Within LAK on r²SCAN geometries, an O atom (bonded to 1 In, 1 Ga and 1 Zn; 3.57 Å from the defect) at an O vacancy (charge +2; the missing O was bonded to 2 In and 1 Ga; nearest metals In at 2.6 Å, In at 2.6 Å, Zn at 2.8 Å, In at 2.9 Å and Ga at 3.1 Å) in amorphous InGaZnO4 (cooled at 270 K/ps) (remark: such values missed their lab check; a learned potential made the glass) is found to have a ¹⁷O quadrupole coupling constant (C_Q) of 6.05 MHz. Within r²SCAN ΔSCF on r²SCAN+rVV10 geometries, a C atom (bonded to 3 H, N and Hf) of intact adsorbed Hf(NEtMe)4 on hydroxylated monoclinic HfO$_2$ ($\bar{1}$11) facet with 2.3 terminal OH and 2.3 μ-OH groups per nm² (adsorption density 0.76 nm⁻²) (remark: its lab check passed, but had no case like this) is found to have an E$_B$(C 1s) (adsorbate-free surface E$_{vac}$ = 0, calibrated to one experimental line) of 289.99 eV. Within ωB97X-D3(BJ), gaseous AlF3⁻ (doublet, anion of: aluminium trifluoride) is found to have a Hirshfeld charge on Al of 0.17 e, a Hirshfeld charge on each F atom of -0.39 e, a Hirshfeld spin population ρ$_{spin}$(Al) of 0.86 and a Hirshfeld spin population on each F atom of 0.05. Within ωB97M-V/SMD//B3LYP-D4 with no outer waters, the aqueous equilibrium [Cu(NH3)(H2O)2]⁺ + NH3 ⇌ [Cu(NH3)2]⁺ + 2 H2O (remark: this method missed its lab check; the method's mean absolute error on like measurements is 8.1 log units) is found to have a binding constant expressed as log10 K at 25 °C of 8.4 and a ΔG°_rxn(25 °C) of -47.8 kJ mol⁻¹. Within transition-state theory on rev-vdW-DF2//r²SCAN+rVV10, the reaction SiH2Cl2(g) → SiHCl2* + H* (dissociative adsorption) at the two atoms of one dimer (bare Si and bare Si) on clean Si(001)-(2×1) with one top-layer C neighbour that is not bonded to the reaction site, at the nearest like site (2.36 nm² slab cell) (remark: r2SCAN+rVV10 missed its lab check on barriers) is found to have a base-10 logarithm of the per-site rate (s⁻¹, per free site) of barrier crossing from the gas at 1 Torr and 400 °C of 2.0, a base-10 logarithm of the per-site rate (s⁻¹, per free site) of barrier crossing from the gas at 1 Torr and 600 °C of 1.9, a base-10 logarithm of the per-site rate (s⁻¹, per free site) of barrier crossing from the gas at 1 Torr and 800 °C of 1.9, a base-10 logarithm of the per-site rate (s⁻¹, per free site) of barrier crossing from the gas at 1 Torr and 1000 °C of 1.9, a log10[k(400 °C)/s⁻¹], starting from the adsorbed state of 9.7 and a log10[k(600 °C)/s⁻¹], starting from the adsorbed state of 10.2. the gas-phase reaction Sb(NHMe)3 → SbH(NHMe)2 + HN=CH2 was studied in ωB97M-V//PBE0-D3(BJ) (remark: not checked against measurements), where its reaction enthalpy at 298 K equals 117.7 kJ mol⁻¹, its ΔG$_{rxn}$ at 298 K and 1 bar equals 71 kJ mol⁻¹, its ΔG$_{rxn}$ at 500 K and 1 bar equals 38 kJ mol⁻¹ and its ΔG$_{rxn}$ at 700 K and 1 bar equals 5 kJ mol⁻¹. GeMe4 adsorbed on α-cristobalite SiO2(101) with 4.9 single silanols per nm² (non-dissociative adsorption, θ = 0.61 nm⁻²) was studied in HSE06-D3//r²SCAN+rVV10 (remark: the same calculation in r2SCAN+rVV10 missed its lab check), where its E$_{ad}$ (negative values indicate attraction to the surface) equals -0.51 eV. Iodine incorporated on the selenium sublattice in GeAsSe in Pnna, #52 was studied in r²SCAN+rVV10 with HSE06 band edges (remark: such peaks were too low in GaN; this method missed its lab check on levels), where its luminescence peak if a centre of charge -1 captures a hole radiatively equals 1.20 eV. Within ωB97X-D3(BJ), the gas-phase oxidative addition of N₂H₄ to PtCl₂(CO) to form Pt(NH₂)₂Cl₂(CO) is found to have a Hirshfeld atomic charge on platinum in reactant 1 of 0.41 e, a reacting N–N bond distance in reactant 2 of 1.42 Å, a Mayer bond order of the reacting N–N bond in the second reactant of 1.08 and a q(N) (Hirshfeld, reacting atom of reactant 2) of -0.23 e. Within ωB97M-V/SMD//B3LYP-D4 with no outer waters, [In(C$_{10}$H$_{12}$N$_2$O$_8$)(H$_2$O)$_2$]- (solvent: water) (dodecahedral, singlet, ligand bound by 2 amine N and 4 carboxyl O; ligand, in any protonation state: ethylenediaminetetraacetate) is found to have an IAO partial charge of In of 1.41 e, an intrinsic atomic orbital charge on the ethylenediaminetetraacetate ligand of -2.63 e, an average net charge per water ligand from IAO population analysis of 0.11 e and a q$_{IAO}$(most positive H) of 0.420 e. tetragonal (P42/nmc) Hf0.5Zr0.5O2 with P on 12.5% of the cation sites and compensating vacancies on 3.12% of the cation sites (stress-free, one quasi-random Zr14Hf13P4O64 cell) was studied in GGA-PBEsol (remark: the same calculation in r2SCAN+rVV10 missed its lab check; the tetragonal cell is distorted, and is tetragonal only on average), where its energy relative to the monoclinic phase equals -35.2 meV per formula unit. Within ωB97M-V//PBE0-D3(BJ), the gas-phase reaction Hf(MeCp)(OtBu)3 → Hf(MeCp)(OtBu)2 + OtBu (remark: not checked against measurements) is found to have a BDE at 298 K of 482.8 kJ mol⁻¹, a ΔG$_{rxn}$ at 298 K and 1 bar of 423 kJ mol⁻¹, a ΔG$_{rxn}$ at 500 K and 1 bar of 379 kJ mol⁻¹ and a ΔG$_{rxn}$ at 700 K and 1 bar of 335 kJ mol⁻¹. Within transition-state theory on ωB97M-V//r²SCAN+rVV10, the reaction In(CH3)3(g) + H* → In(CH3)2* + CH4(g) (exchange with a surface group; the molecule's C atom bonds to the surface group's H atom, and the rest of the molecule stays on the surface) at a surface N adatom on H-covered GaN(0001)-2×2 with N adatoms (1.05 nm² cell) (remark: not checked against measurements) is found to have a base-10 logarithm of the per-site rate (s⁻¹, per free site) of barrier crossing from the gas at 1 Torr and 700 °C of -2.3, a base-10 logarithm of the per-site rate (s⁻¹, per free site) of barrier crossing from the gas at 1 Torr and 900 °C of -1.7, a base-10 logarithm of the per-site rate (s⁻¹, per free site) of barrier crossing from the gas at 1 Torr and 1100 °C of -1.2, a log10[k(700 °C)/s⁻¹], starting from the adsorbed state of 4.7, a log10[k(900 °C)/s⁻¹], starting from the adsorbed state of 6.0 and a log10[k(1100 °C)/s⁻¹], starting from the adsorbed state of 6.9. the gas-phase conversion of Al(C$_2$H$_5$)$_3$ to Al(NH$_2$NH)(C$_2$H$_5$)$_2$ via protonolysis by N$_2$H$_4$ with release of C$_2$H$_6$ was studied in transition-state theory with Eckart tunneling on r²SCAN-D4//ωB97X-D3(BJ) (remark: the same calculation in ωB97M-V missed its lab check on rates), where its log₁₀ of the second-order rate constant (cm³ molecule⁻¹ s⁻¹) in the infinite-pressure limit at 100 °C equals -14.2, its log₁₀ of the second-order rate constant (cm³ molecule⁻¹ s⁻¹) in the infinite-pressure limit at 200 °C equals -14.3, its log₁₀ of the second-order rate constant (cm³ molecule⁻¹ s⁻¹) in the infinite-pressure limit at 300 °C equals -14.3 and its log₁₀ of the second-order rate constant (cm³ molecule⁻¹ s⁻¹) in the infinite-pressure limit at 400 °C equals -14.2. Fluorine incorporated on the oxygen sublattice in rutile TiO$_2$ (charge 0, spin 1/2, about Cs symmetry, nucleus: Ti with 6 O at 1.88 to 2.01 Å, 2.84 Å from the atom with the most spin) was studied in r²SCAN on HSE06 geometries (remark: hardly checked against measurements for such a metal; much of the isotropic part may be the PAW potential's error; the orbital term is left out, and may be large; in a test radical the isotropic part was over 25% off the all-electron value), where its ⁴⁷Ti Fermi contact term a$_{iso}$ equals 1.72 MHz. Within PBEsol + non-self-consistent spin-orbit coupling on rescaled r²SCAN geometries, an unsupported Ø 0.76 nm nanowire with [0001] axial orientation, made of MoP in P$\bar{6}$m2, #187 (10 atoms/cell, cell formula Mo$_5$P$_5$, 300 K, I ∥ wire axis) (remark: not checked against measurements; functionals differ widely on its moments; run without spin, though it may be magnetic) is found to have a conductance in the ballistic limit (Fermi energy shifted by -0.2 eV) of 3.85 G₀, a conductance in the ballistic limit (Fermi energy shifted by -0.1 eV) of 3.48 G₀, a conductance in the ballistic limit (Fermi energy shifted by +0.1 eV) of 2.48 G₀ and a conductance in the ballistic limit (Fermi energy shifted by +0.2 eV) of 2.56 G₀.